Formula	Symmetry	System	Functional	Remark	Result
Ge1 Hf1 O4	C2/m, no. 12	-	rSCAN	-	reciprocal of the direction-averaged inverse hole effective mass 2.342 mₑ
O4 Ti1 V1	Imm2, no. 44	-	RPBE	doubtful: differences from other cells or methods may come from unequal k-meshes, smearings or other settings	spin polarization P close to the Fermi level 96.71 %
Co4 Ti1 W1	R-3m, no. 166	-	MACE-MPA-0 (machine-learned potential)	without LO-TO splitting	ω_max(Γ) 367 1/cm
Ge2 Ni1 Ru1	P21/m, no. 11	ε_biax = +1.2% in the (001) plane	PET-MAD-S 1.6 (machine-learned potential)	-	average volume per atom 14.3 Å^3/atom